Calculations on the reaction Zr(CH3O)(MeCp)2(CH3)* → Zr(cyclo[C(CH2)CHCHCHCH])(CH3O)(MeCp)(CH3)* + H* on Al-terminated D023-ZrAl3(110) with harmonic transition-state theory on RPBE//rev-vdW-DF2 yield a log10 of the backward rate constant in s⁻¹ (300 °C, per site at unit coverages) of -0.2 and a log10 of the reaction probability per collision from the gas (300 °C) of -24.0.